First-principles data

1. Bi2Sb2S2TeSe3 (Cm): r2SCAN+D3(BJ) (remark: doubtful: the gap is so narrow that the bands may be inverted) electron effective mass m* 0.44 m₀
2. CsAgBr2 (No. 166): TASK electron effective mass m* 0.41 m₀
3. SrSnTeO6 (No. 149): DFT (LDA) electron effective mass m* 0.41 m₀
4. LiTiRhSi (No. 216): LDA (VWN) electron effective mass m* 0.72 m₀